First-principles data

[DFT-r2SCAN] MoPt2Si3 in Pmc2_1, Ni(Pt) (10-fold site), 1 out of 8: lattice parameter along the a axis = 3.470 Å, cell parameter along the b axis = 9.162 Å, lattice constant c = 5.476 Å, average distance from the dopant site to its 10 nearest neighbors = 2.613 Å, atomic volume change ΔΩ/Ω0 = -1.408 %
[DFT-HSE06] Pt3Ti4 in R-3, Mn(Ti) (site 2 of 3), 1 out of 16 (remark: doubtful: the cells may be in different spin or electronic states, so their differences needn't come from the stated change): substitutional energy = -1.0 eV
[DFT (LDA)] MoReS8Sn2 in P-6m2, W(Mo), 1 out of 4 (remark: doubtful: the cells may differ in a second way, such as a distortion that only some of them made, so their differences needn't come from the stated change): density of states within about 0.4 eV of the Fermi energy = 0.218 states/eV per atom
[DFT-r2SCAN] Te4VZr, Vac(Zr) (q = 0) in a sheet, 36-site supercell: E_vac − EF = 5.3 eV
[r2SCAN+SOC] Ba3RhC3N3 in P63/m, (0001) surface, 8.6 Å film (remark: doubtful: it includes the strain energy of another functional's geometry): E_surf = 0.6 J/m^2
[r2SCAN+SOC] AsGa5N2P2(100) surface in Imm2, d_slab = 5.5 Å (remark: doubtful: it includes the strain energy of another functional's geometry): E_surf = 1.0 J/m^2
[DFT-PBEsol] Ru2IrO6, (0001) film, about 8 Å thick ({111} on the underlying cubic axes), with S for the outermost O: density of states within about 0.2 eV of the Fermi energy = 0.570 states/eV per atom
[r2SCAN+SOC] Ir3W in Pmmn: calculated band-gap energy = 0.0 eV
[DFT-r2SCAN] LaAu4Ag2 in I4/mmm, Pb substituting for Ag, 12.5% Pb: lattice parameter along the a axis = 7.253 Å, lattice constant c = 5.465 Å, average distance from the dopant site to its 10 nearest neighbors = 2.976 Å, atomic volume change ΔΩ/Ω0 = 1.566 %
[DFT-r2SCAN] β-O7Si2Yb2, N(O) (site 1 of 3), 4.76% N-doped (remark: doubtful): density of states within about 0.4 eV of the Fermi energy = 2.282 states/eV per atom
[AM05] CdZnS2, (110) film, about 10 Å thick ({21-30} on the underlying hexagonal axes): E_vac − E_CBM = 3.8 eV
[PBE0] CaMgP2Te3Se3 in P1 (remark: doubtful: it includes the strain energy of another functional's geometry): energy of mixing ΔE_mix (reference states: CaMgP2Se6 and CaMgP2Te6, both in space group R3) = 6.842 meV per atom